Calculated properties

compound; symmetry; system; method; specific surface energy [J/m2]
B2 ScCu; Pm-3m; (221) surface; r2SCAN+rVV10; 1.73
CaTe2O5; P21/c; (011) surface; DFT (r2SCAN); 0.41
CuSb; P63/mmc; (11-21)-oriented surface; r2SCAN+rVV10; 0.84
Ti6CN2; P42/mnm; (113)-oriented surface; DFT (r2SCAN); 2.62
Ti6ON2; P42/mnm; (211)-oriented surface; DFT (r2SCAN); 2.53
Mg2Pd3Au; P4/mmm; (102)-oriented surface; DFT (r2SCAN); 1.37
AgCu2SbTe4; I-42m; (102)-oriented surface; r2SCAN+rVV10; 0.40
AcOF; F-43m; (331) surface; DFT (r2SCAN); 0.81
SrMgV(PO4)2; P-1; (-111)-oriented surface; r2SCAN+U; 0.71
MnPt2; I41/amd; (114)-oriented surface; DFT (r2SCAN); 1.93
Zn5In2S8; P2; (10-1)-oriented surface; DFT (r2SCAN); 0.60
La4GeTe3; I4/mmm; (100)-oriented surface; DFT (r2SCAN); 0.49
pentavanadium octasulfide; C2/m; (11-1)-oriented surface; r2SCAN+rVV10; 0.65
CaHg2; P6/mmm; (10-11)-oriented surface; DFT (r2SCAN); 0.62
orthorhombic perovskite calcium manganite; -; (001)-oriented surface; DFT (r2SCAN); 1.36
ordered Sn0.5Ge0.25Si0.25; I-42d; (102)-oriented surface; DFT (r2SCAN); 0.95